Calculated properties

With r²SCAN+SOC, we obtain for Ge2 Sb1 Te4(110) surface in C2/m, monoclinic (3.9 Å thick layer) a workfunction of 4.74 eV.
Calculations on Au1 Hf4 Ir1(110) surface in P4/mmm, tetragonal (9.1 Å thick layer) with r2SCAN yield a workfunction of 3.96 eV.
With r2SCAN, we obtain for the (010) surface of HT-TiPtGe in Pnma (3.9 Å film) a workfunction of 4.48 eV.
Calculations on a film, in (010) orientation, of Co6 Hf1 Zn5 (t<sub>film</sub> ≈ 12 Å, surface ∥ parent {110}_cubic, outermost Zn → Li) with N12 yield a workfunction of 2.80 eV.
Calculations on Al8 Cu1(110) surface in I4/mmm, tetragonal (11.9 Å thick layer) with PBEsol yield a workfunction of 4.44 eV.
Calculations on Mn5 Mo1 V4(110) surface in P4/mmm, tetragonal (6.0 Å thick layer) with r2SCAN (remark: doubtful) yield a workfunction of 4.77 eV.
Calculations on Co1 Pt3(111) surface in Pm-3m, cubic (8.8 Å thick layer) with optB86b-vdW yield a workfunction of 5.57 eV.
With TASK, we obtain for a film, in (0001) orientation, of La2 P1 Pd6 (around 11 Å in thickness, indices relative to the ordered structure's axes, outermost Pd exchanged for Pt) a workfunction of 3.93 eV.
Calculations on Au2 Ca1 Sn2 Sr1(11-20) surface in P-3m1, trigonal (7.2 Å thick layer) with HSE12s yield a workfunction of 3.82 eV.
Calculations on the (110) surface of Sc2HfIr3 in P4/mmm (8.8 Å film) with r2SCAN yield a workfunction of 4.25 eV.
Calculations on a (110) film of MgScAu2 (about 9 Å thick, with Cu for the outermost Au) with LDA yield a workfunction of 3.69 eV.
Calculations on the (10-11) surface of Fe2O3 in R-3c (7.8 Å film) with BEEF-vdW yield a workfunction of 5.48 eV. In the lab, Fe2O3 (γ, spinel type, Fd-3m) shows a work function of 3.9 eV.
With WC, we obtain for Ag1 Cu1 La1 Y1(110) surface in F-43m, cubic (12.7 Å thick layer) a workfunction of 3.00 eV.
Calculations on Hf1 N1 Zr1(11-20) surface in P3m1, trigonal (8.1 Å thick layer) with PBEsol yield a workfunction of 3.12 eV.
With HSEsol, we obtain for the (010) surface of La6CuSe5 in C2/m (12.7 Å film) a workfunction of 2.62 eV.
Calculations on a film, in (10-10) orientation, of Co2 Ga3 Rh1 Zr3 (slab thickness of about 12 Å, surface indexed in the ordered cell) with optB88-vdW yield a workfunction of 3.73 eV.